According to HSE06 hybrid DFT, the (100) surface of PtAuCuIn (space group I-4m2) (6.0 Å film) (remark: doubtful: it includes the strain energy of another functional's geometry) has a γ_surf of 1.2 J/m². At the WC level, the (100) surface of RuB2 (space group Pmmn) (7.1 Å film) (remark: doubtful: it includes the strain energy of another functional's geometry) shows a γ_surf of 2.9 J/m². According to r²SCAN+D3(BJ), Cl substituting for S (Cl_S) in tetragonal AgCd2TlS4 (space group #121) (1 out of 16) has an energy of substitution of -0.2 eV. At the DFT (PBEsol) level, Ta2Fe7NiRh2 (space group Pm) (far pair) shows a shortest Ni···Ni pair distance d_min of 4.652 angstrom. According to r2SCAN meta-GGA, tetragonal Cs2AlH5 (space group #123) has an average electron effective mass of 0.61 mₑ. According to HSE06 hybrid DFT, orthorhombic Mo4Cr3 (space group #65) has a mean density of states in a window of roughly ±0.4 eV centred on E_F of 0.586 states/eV per atom. According to PBEsol+DMFT, a neutral H interstitial in MnWO4 (space group Cmcm) (36-atom cell) (remark: not the ground state) has a largest long-lived d-shell local moment in the paramagnetic state of 4.839 μ_B and a maximum instantaneous local moment of a d shell of 4.856 μ_B. According to HSE06 hybrid DFT, monoclinic Cd2ZnHg3S3Se3 (space group #8) (remark: doubtful: the k-mesh, or the interpolation on it, may be too coarse) has a reflectance at 589 nm of 22.83 %, a refractive index at 589 nm of 2.761 and an extinction coefficient k at 589 nm of 0.408. According to DFT (PBEsol), the (10-10) surface plane of trigonal Rb2PuCl6 (space group #164) (6.3 Å thick layer) has an E_vac − E_CBM of 4.7 eV. According to SCAN+rVV10, monoclinic ordered InCl0.6I0.4 (space group #12) (remark: doubtful: it includes the strain energy of another functional's geometry) has a formation energy of -0.8 eV atom⁻¹. At the HSE06 hybrid DFT level, the (1 1 0) surface plane of tetragonal ordered CdSe0.5Te0.5 (space group #122) (8.9 Å thick layer) shows a calculated bandgap energy of 2.2 eV. At the HSE06 hybrid DFT level, a neutral vacancy on the Zr sublattice (V_Zr) in tetragonal Zr2PtGe2 (space group #127) (supercell of 30 atoms) (remark: doubtful: the average over energy may be far from the value at the Fermi level itself, and can even change the other way) shows a mean density of states in a window of roughly ±0.4 eV centred on E_F of 0.334 states/eV per atom. According to HSE06 hybrid DFT, Sb substituting for Se (Sb_Se) (5-fold site) in hexagonal La4MnOSe6 (space group #186) (1 out of 12) has a calculated largest gap near E_F of 1.104 eV, a calculated highest occupied to lowest unoccupied eigenvalue gap of 0.588 eV, a M_tot per cell of 9 μ_B and a maximum local spin moment of 4.418 μ_B. According to AM05, the (0001) surface plane of hexagonal MgAg3 (space group #194) (7.1 Å thick layer) has a calculated bandgap energy of 0.0 eV. According to PET-OMAD-S (machine-learned potential), a neutral vacancy on the Ta sublattice (V_Ta) (site 1 of 2) in triclinic Ta3WTi2C6 (space group #2) (24-atom supercell, referenced to the pure elements) has a defect formation enthalpy ΔH_f of 5.5 eV. At the vdW-DF3-opt2 level, monoclinic Sc4BiSbS2 (space group #15) shows a mean density of states in a window of roughly ±0.4 eV centred on E_F of 0.529 states/eV per atom and a mixing enthalpy with respect to Pmmn Sc2SbS and Pmmn Sc2BiS of 2.239 meV per atom. According to DFT (PBEsol), a neutral Cs antisite on the Rb site (Cs_Rb) in orthorhombic CsRbHgSn (space group #38) (32-atom supercell, referenced to the pure elements) has a defect formation enthalpy ΔH_f of -0.1 eV. According to r2SCAN meta-GGA, the (1 1 0) surface plane of tetragonal Y3Co2Ni (space group #123) (9.4 Å thick layer) has a mean nearest-neighbor separation of 2.791 angstrom, a distance between the top and bottom atomic planes of the slab of 7.292 angstrom and a shortest interatomic distance of 2.714 angstrom. According to r2SCAN meta-GGA, the (1 0 0) surface plane of tetragonal CsKPdH4 (space group #119) (15.2 Å thick layer) has a γ_surf of 0.1 J/m². At the HSE06 hybrid DFT level, Ag substituting for Rh (next to 3 Ir and 9 Rh) in IrRh4 (space group R-3m) (1 in 28) shows a mean density of states in a window of roughly ±0.4 eV centred on E_F of 0.878 states/eV per atom. According to HISS, the (0001) surface plane of hexagonal ZrCu3 (space group #194) (4.2 Å thick layer) (remark: doubtful) has a mean density of states in a window of roughly ±0.2 eV centred on E_F of 0.648 states/eV per atom. According to HSE06 hybrid DFT, the (1 0 0) surface plane of tetragonal RhNiCu2 (space group #119) (3.6 Å thick layer) (remark: doubtful) has an E_vac − E_F of 4.5 eV. According to rev-vdW-DF2, the (10-11) surface plane of trigonal SnTe2 (space group #164) (9.3 Å thick layer) has a γ_surf of 0.5 J/m². At the vdW-DF-C09 level, the (1 0 0) surface plane of monoclinic Hf2Nb3TiC6 (space group #12) (14.3 Å thick layer) (remark: doubtful: it includes the strain energy of another functional's geometry) shows a γ_surf of 4.0 J/m².